DFT results

compound; space group; system; method; remark; result; lab value
Pd-Au compound Pd3Au8; C2/m; (001)-oriented surface, 9.9 Å film; HISS; -; mean density of states in a window of roughly ±0.2 eV centred on EF 0.222 states/eV per atom; -
CaOBr; C2/m; -; DFT (LDA); doubtful; conduction-band effective mass 1.34 m_0; -
cesium silver chloride Cs2AgCl; Cmcm; neutral vacancy on the chlorine sublattice (VCl), 40-atom cell, from the pure elements; DFT (LDA); doubtful: it includes the strain energy of another functional's geometry; ΔEf 4.49 eV; -
Ca3La6B2CSn3; C2/m; -; DFT-PBEsol; -; "mean density of states in a window of roughly ±0.4 eV centred on EF 0.492 states/eV per atom; ΔE_mix vs. P4/mmm CaLa2CSn and P4/mmm CaLa2BSn 0.080 meV/atom"; -
Ga3AlN3As; Cm; neutral fluorine interstitial (F(i)), 32-atom cell; DFT-r2SCAN; -; displacement d_max of the most displaced host atom 0.241 angstrom; -
InGa2P2As; Pmm2; -; DFT-r2SCAN; -; "cell length a 3.998 angstrom; b-axis lattice constant 4.006 angstrom; lattice parameter c 17.09 angstrom"; -
Mo-Ag compound Mo7Ag; C2/m; neutral vacancy on the molybdenum sublattice (VMo) (site 2 of 4), 32-atom cell; DFT-HSE06; -; mean density of states in a window of roughly ±0.4 eV centred on EF 0.550 states/eV per atom; -
A15 Nb3Al; Pm-3n; Bi substituting for Nb, 1 in 24; DFT (LDA); doubtful: it includes the strain energy of another functional's geometry; energy of substitution 0.47 eV; -
potassium tantalum oxide KTaO3; C2/c; (001)-oriented surface, 10.5 Å film; DFT-r2SCAN; -; ionization energy 6.43 eV; -
magnesium hafnium arsenide MgHfAs2; R-3m; (11-20)-oriented surface, 11.4 Å film; MS1; -; calculated E_gap 0.00 eV; -
(100) Hg2Zn3S4Se surface; I-4m2; 7.9 Å film; vdW-DF3-opt1; -; electron affinity (EA) 4.66 eV; -
NaBeP; P-6m2; -; DFT-r2SCAN; -; conduction-band effective mass 0.40 m_0; -
(11-20) Ga3BN3P surface; P3m1; 6.4 Å film; vdW-DF2; -; electron affinity (EA) 4.53 eV; -
GaAl5; P-3m1; Pb substituting for Ga, 1 in 4; DFT-PBEsol; -; mean density of states in a window of roughly ±0.4 eV centred on EF 0.426 states/eV per atom; -
calcium hafnium nitride CaHf3N4; P6_3/mmc; sodium dopant on a calcium site (NaCa), 1 in 6; DFT-PBEsol; -; mean density of states in a window of roughly ±0.4 eV centred on EF 0.224 states/eV per atom; -
Y5Ru4Ni; P4/mmm; (110) surface, 7.1 Å film; DFT-r2SCAN; -; "mean nearest-neighbour distance 2.854 angstrom; separation of the film's two opposite outermost atomic planes 4.868 angstrom; minimum atomic pair distance r_min 2.765 angstrom"; -
Cu2SiO3; Cmc2_1; -; sX-LDA; -; calculated E_gap 3.15 eV; -
Sr-Al-Sn compound Sr2Al3Sn; R-3m; calcium dopant on a strontium site (CaSr), 1 in 8; DFT-PBEsol; -; mean density of states in a window of roughly ±0.4 eV centred on EF 0.424 states/eV per atom; -
Ag-Cu-Al compound AgCu2Al4; Fmm2; -; DFT-PBEsol; -; atomic volume 14.6 Å^3/atom; -
Ta-Pd compound TaPd2; Immm; arsenic dopant on a palladium site (AsPd), 1 in 18; DFT-r2SCAN; -; mean density of states in a window of roughly ±0.4 eV centred on EF 0.509 states/eV per atom; -
V3S4; P63/m; O substituting for S (6-fold site), 1 in 16; r²SCAN+D3(BJ); -; mean density of states in a window of roughly ±0.4 eV centred on EF 0.520 states/eV per atom; -
Sc-Co-In compound Sc3Co2In4; P-6; manganese dopant on a cobalt site (MnCo) (6-fold site), 1 in 6; SOGGA11; doubtful: it includes the strain energy of another functional's geometry; energy of substitution 0.51 eV; -
CdInSbSe; -; (11-20) film, about 9 Å thick (on the ordered crystal's own axes), with As for the outermost Sb; mTASK; -; electron affinity (EA) 3.29 eV; -
In6P5As; P-4m2; sulfur dopant on a phosphorus site (SP) (site 2 of 3), 1 in 10; DFT-r2SCAN; -; "cell length a 4.222 angstrom; lattice parameter c 17.87 angstrom; average of the 4 shortest interatomic distances from the doping site 2.640 angstrom; change in cell volume per atom 1.324 %"; -
Tl2AlGaSe4; I-42m; -; MS0; -; ΔHf -0.67 eV/atom; -
Mg2Pb3S4Se; R-3m; -; PET-MAD-S 1.6 (machine-learned potential); -; ΔHf -1.04 eV/atom; -
MgZn5SSe5; Cm; gallium dopant on a zinc site (GaZn) (site 1 of 5), 1 in 15; vdW-DF2; doubtful: it includes the strain energy of another functional's geometry; energy of substitution 1.05 eV; -
Co2AsO4Cl; P2_1/m; germanium dopant on an arsenic site (GeAs), 1 in 4; vdW-DF-cx; doubtful: it includes the strain energy of another functional's geometry; energy of substitution -1.43 eV; -
sodium tin bromide NaSnBr3; Cmc2_1; 2D sheet, 2 layers; DFT-HSE06; -; electron affinity (EA) 3.74 eV; -
Ni2SeTe2; P-1; -; r²SCAN+rVV10; -; calculated E_gap 0.00 eV; -
ζ-V2O5; C2/m; -; r²SCAN+D3(BJ)-ATM; -; "calculated largest energy gap near the Fermi level 1.746 eV; calculated HOMO-LUMO energy gap ΔEHL 1.746 eV"; V2O5 (Pmmn): band gap = 2.1 eV
Co-Pt compound Co13Pt3; P-6m2; gallium dopant on a platinum site (GaPt) (site 1 of 2), 1 in 9; DFT-PBEsol; -; "cell length a 5.067 angstrom; lattice parameter c 8.168 angstrom; average of the 12 shortest interatomic distances from the doping site 2.545 angstrom; change in cell volume per atom -0.520 %"; -